Simulation summary

According to r2SCAN+D3(BJ), HfSeTe [P3m1] (at 3 GPa) has a mean atomic volume of 25.7 Å³/atom.
According to SevenNet-l3i5+D3(BJ) (machine-learned potential), LiAg3HfSe4 [P-43m] (remark: without LO-TO splitting) has a highest Γ-point phonon frequency of 206 cm^-1.
At the DFT-PBEsol level, SnSi4Ge2C [Pm, #6] (biaxial ε∥ = +2%, (001) plane) shows a density of electronic states g(E) within roughly 0.2 eV on either side of the Fermi level of 0.129 states/eV per atom, a strain energy per atom of 8.008 meV/atom and an average in-plane stress (tensile positive) of 3.362 GPa.
At the HSE03 level, Rb3CuI2 [Immm, #71] (keeping the Rb3AuI2 lattice) shows a calculated bandgap of 2.52 eV.
At the r2SCAN+D3(BJ) level, Te2Se [P63mc, #186] (pressurized to 1.5 GPa) shows a lowest zone-center optical phonon frequency (negative if imaginary) of 24.73 cm^-1.
At the DFT (LDA) level, MgYAl [P63/mmc, #194] shows a ΔHf of -0.30 eV/atom.
According to B1WC, CsK3Te2 [P-4m2, #115] (keeping the CsK3Se2 lattice) has a calculated bandgap of 2.99 eV.
According to r2SCAN+rVV10, Re2STe3 [P-3m1, #164] has a lowest zone-center optical phonon frequency (negative if imaginary) of 13.41 cm^-1.
According to DFT-PBEsol, Ag2AlBTeSe3 [P1, #1] has a density of 5.747 g/cm^3, a mean nearest-neighbor separation of 2.272 angstrom, an a of 5.751 angstrom, a unit-cell parameter b of 5.959 angstrom, a unit-cell edge length c of 6.554 angstrom and a mean shortest distance from Se to any other atom of 2.070 angstrom.
According to DFT-PBEsol, Hg3S2Se [Cmc21, #36] has a ΔHf of -0.20 eV/atom.
According to DFT-r2SCAN, MgGaPd2 [Fm-3m, #225] (remark: without LO-TO splitting) has a highest Γ-point phonon frequency of 282 cm^-1.
At the DFT-HSE06 level, Rb2GeF4Br2 [I4/mmm, #139] ((100)-plane biaxial strain: +2.25%, cell clamped out of plane) shows a calculated smallest valence-to-conduction band gap at the same k-point of 5.424 eV.
According to rVV10, TiIrGe [P-6m2] has a density of electronic states g(E) within roughly 0.2 eV on either side of the Fermi level of 0.680 states/eV per atom and a Fermi velocity averaged over the Fermi surface of 4.158 10⁵ m/s.
At the PET-OMat-S (machine-learned potential) level, SrCaPd2Zn [Imm2, #44] shows a lowest zone-center optical phonon frequency (negative if imaginary) of 82.07 cm^-1.
At the DFT (LDA) level, carbon dioxide (CO2) [P42/mnm, #136] (pressurized to 2 GPa) shows a lowest zone-center optical phonon frequency (negative if imaginary) of 156.9 cm^-1.
At the DFT-r2SCAN level, Cd4MgS3Te2 [R3m, #160] shows a hole effective mass (harmonic mean over directions) of 0.291 mₑ.
According to AM05, PdPtNi8 [P4/m, #83] (remark: doubtful: it includes the strain energy of another functional's geometry) has a ΔHf of 0.01 eV/atom.
According to vdW-DF2, Pt3Se8 [R-3, #148] has a mean atomic volume of 24.1 Å³/atom.
According to TASK, Ba3SrTaNbS9 [P3m1, #156] has a me* of 0.48 mₑ.
According to DFT-PBEsol, BaSrMgB2S6 [Cm] has a mean electronic dielectric constant ε∞ of 5.369 and a long-wavelength index of refraction (isotropic average) of 2.317.
At the SOGGA11-X level, Ba2AgP [R3m, #160] shows a calculated smallest valence-to-conduction band gap at the same k-point of 2.893 eV.
According to DFT (LDA), PbGe2SeTe2 [P3m1, #156] has a me* of 0.20 mₑ.
At the DFT-HSE06 level, Y2ScPt6Pd3 [C2/m, #12] shows a ΔHf of -1.13 eV/atom.
According to TASK, CdHgZnSe3 [Cc, #9] has a me* of 0.11 mₑ.